LDA (VWN) predicts that face-centered cubic Ag (remark: doubtful) has a DOS near EF (about ±0.2 eV) of 0.277 states/eV per atom.
r2SCAN+rVV10 gives the (110) surface of rocksalt TaC (15.7-Å-thick slab) a DOS near EF (about ±0.2 eV) of 0.315 states/eV per atom.
PBEsol predicts that the (010) surface of Na₆ZnSn₂ in C2/m (5.4-Å-thick slab) has a DOS near EF (about ±0.2 eV) of 0.184 states/eV per atom.
r²SCAN predicts that beta-SrSi₂ in I4₁/amd has a DOS near EF (about ±0.2 eV) of 0.270 states/eV per atom.
LDA gives a (100) film of MoPt (about 11 Å thick ({0001} on the underlying hexagonal axes), with Ti for the outermost Mo) a DOS near EF (about ±0.2 eV) of 1.062 states/eV per atom.
r2SCAN+rVV10 gives VHfS4 in P2/m a DOS near EF (about ±0.2 eV) of 0.341 states/eV per atom, a spin polarization near EF of 88.08 % and a largest atomic spin magnetic moment of 1.143 Bohr magnetons.
r²SCAN predicts that the (100) surface of Cu2Sb-type MnAlGe in P4/nmm (7.7-Å-thick slab) has a DOS near EF (about ±0.2 eV) of 0.364 states/eV per atom, a spin polarization near EF of -22.76 % and a largest atomic spin magnetic moment of 3.257 Bohr magnetons.
LDA gives ScSbSeTe₂ in R3m (remark: doubtful) a DOS near EF (about ±0.2 eV) of 0.025 states/eV per atom.